First-principles data

Q: What does r²SCAN-L give for the (001) surface of ZrNbNiSi2 in C2/m (8.2 Å film)?
A: The work function is 3.4 eV.

Q: What does r²SCAN+rVV10 give for a (001)-oriented surface of Sc5Co2 in C2/c (slab thickness = 9.5 Å)?
A: The work function is 3.4 eV.

Q: What does r²SCAN+rVV10 give for a (100)-oriented surface of SrPdAl3 in I4mm (slab thickness = 10.8 Å)?
A: The work function is 3.8 eV.

Q: What does DFT (PBEsol) give for a (100)-oriented surface of BaNiGa3 in I4mm (slab thickness = 4.4 Å)?
A: The work function is 3.1 eV.

Q: What does r2SCAN meta-GGA give for a (11-20)-oriented surface of SrIr2CuGa4 in R-3m (slab thickness = 10.6 Å)?
A: The work function is 4.1 eV.

Q: What does HSE06 hybrid DFT give for a (11-20)-oriented surface of LaAuCu2 in R3m (slab thickness = 4.3 Å)?
A: The work function is 3.8 eV.

Q: What does HSE06 hybrid DFT give for a (10-10)-oriented surface of Y3ZnGa2 in P-3m1 (slab thickness = 8.6 Å)?
A: The work function is 3.4 eV.

Task: estimate the r2SCAN meta-GGA result for a (100)-oriented surface of Au8Ga3Sn2 in C2/m (slab thickness = 6.7 Å).
Answer: work function 4.5 eV

Task: estimate the r2SCAN meta-GGA result for a (110)-oriented surface of Ge2SnTe4 in C2/m (slab thickness = 3.9 Å) (remark: doubtful).
Answer: work function 4.7 eV

Q: What does DFT (PBEsol) give for a (100)-oriented surface of LaCuGa3 in I4mm (slab thickness = 6.4 Å)?
A: The work function is 3.9 eV.

Q: What does HSE06 hybrid DFT give for a (110)-oriented surface of Ti6C3N2 in C2/m (slab thickness = 13.0 Å)?
A: The work function is 2.8 eV.

Q: What does WC give for a (001)-oriented surface of scandium monogermanide in Pnma (slab thickness = 10.8 Å)?
A: The work function is 3.3 eV.

Q: What does HSE06 hybrid DFT give for a (11-20)-oriented surface of PdAuSnSb in P3m1 (slab thickness = 6.3 Å)?
A: The work function is 4.5 eV.

Task: estimate the HSE06 hybrid DFT result for a (100)-oriented surface of CaPd2GaGe in P4/nmm (slab thickness = 4.2 Å).
Answer: work function 3.7 eV

Q: What does DFT (PBEsol) give for a (11-20)-oriented surface of CrMoCN in P-3m1 (slab thickness = 4.1 Å)?
A: The work function is 4.3 eV.

Q: What does DFT-LDA give for a (100) film of HfRhSi (thickness of about 13 Å, with substitution of the outermost Hf by Nb) (remark: doubtful)?
A: The work function is 3.5 eV.

Q: What does HSE06 hybrid DFT give for a (100) film of LaAg2Zn2 (about 8 Å thick (on the ordered crystal's own axes))?
A: The work function is 3.5 eV.

Q: What does HISS give for a (100)-oriented surface of HfNi2Si2 in P4/nmm (slab thickness = 3.7 Å)?
A: The work function is 4.5 eV.

Task: estimate the r2SCAN meta-GGA result for a (100)-oriented surface of AgAl in P4/mmm (slab thickness = 4.3 Å) (remark: doubtful).
Answer: work function 4.2 eV

Task: estimate the optB88-vdW result for a (110)-oriented surface of LiBa2RuO6 in Fm-3m (slab thickness = 5.6 Å).
Answer: work function 4.6 eV

Task: estimate the DFT (PBEsol) result for a (001)-oriented surface of MnAlSi in P4/nmm (slab thickness = 11.4 Å).
Answer: work function 4.7 eV

Q: What does AM05 give for a (101)-oriented surface of Y5NiAu4 in P4/mmm (slab thickness = 3.4 Å)?
A: The work function is 2.6 eV.

Task: estimate the vdW-DF3-opt2 result for a (0001)-oriented surface of Pt4B in R-3m (slab thickness = 21.0 Å).
Answer: work function 5.8 eV

Task: estimate the PBEsol+SOC result for a (110)-oriented surface of Mn4FePtNi4 in P4/m (slab thickness = 4.7 Å).
Answer: work function 4.1 eV